compound; symmetry; case; method; remark; result
Ag2HfF6; P-62m; neutral Ag vacancy, Ag-rich; r²SCAN; -; "unrelaxed defect formation energy 1.94 eV; total magnetic moment change ΔM 1 μ_B"
Sr2ZnBiP; P21/m; Li on Sr's site, site 2e at 0.19 0.25 0.39, in the growth that favours it most; r2SCAN+rVV10 with HSE06 band edges; -; defect formation energy E^f for a mid-gap Fermi level 1.07 eV
NASICON NaSn2(PO4)3; R-3c; oxygen monovacancy, at (0.02, 0.19, 0.91), Wyckoff 36f; r2SCAN with HSE06 band edges; further charges may be stable; "(+2/0) defect level above the top of the valence band 2.34 eV; (+2/0) defect level below the bottom of the conduction band 3.02 eV"
Zr5Te4; I4/m; (110) surface, ending in Te over Zr; r²SCAN; -; surface energy σ 0.49 J m⁻²
orthorhombic Pt2Ge3; Pnma; neutral germanium monovacancy, 4c site (0.07, 0.25, 0.56), under Ge-rich conditions; r²SCAN; -; ΔEf 1.63 eV
rhombohedral YScO3 (yttrium scandate); R-3; (01-12) surface plane, O termination above O and Y, from the bulk band edges; r²SCAN; -; electron affinity 0.39 eV
(010)-oriented orthorhombic BaMgTe2O7 surface; Ama2; Ba termination above 2 O, from the bulk band edges; r²SCAN; -; electron affinity 2.47 eV
anatase titania; I41/amd; helium hopping between interstitial positions, net charge 0; HSE06; -; energy barrier for three-dimensional migration 0.18 eV
Y3Al5O12 garnet; -; yttrium monovacancy; r2SCAN with HSE06 band edges; -; "unpaired-spin count for q = -2 1; unpaired-spin count for q = -3 0.00"
orthorhombic Tl2AgBr2Cl; Cmc21; -; r2SCAN+rVV10; -; "formation energy relative to the convex hull 62 meV atom⁻¹; cohesion energy 2.84 eV per atom; crystallographic density Dx 6.37 g/cm3; formation energy per atom including spin-orbit coupling -0.758 eV per atom"
(010)-oriented monoclinic K4P2S6·4H2O surface; P21/c; K termination above KS; r²SCAN; -; surface energy σ 0.27 J m⁻²
Sc2GeTe4; C2/m; (20-1) surface, ending in Te over Sc, from the bulk band edges; r2SCAN+rVV10; -; electron affinity 4.47 eV
bixbyite yttria; Ia-3; fluorine hopping between interstitial positions, singly negative; r²SCAN; -; energy barrier for three-dimensional migration 1.90 eV
(10-10)-oriented hexagonal Mg2PtSi surface; P63/mmc; 2 Si termination above Mg2Pt; r²SCAN; -; workfunction 3.99 eV
(110)-oriented chalcopyrite silver aluminium sulfide surface; -; S termination above AgAl, from the bulk band edges; r²SCAN; -; electron affinity 3.88 eV
γ-Ba4Ta2O9; P63/m; -; r²SCAN; -; "formation energy relative to the convex hull 0.0 meV atom⁻¹; cohesion energy 6.54 eV per atom; crystallographic density Dx 6.59 g/cm3; formation energy per atom including spin-orbit coupling -3.231 eV per atom"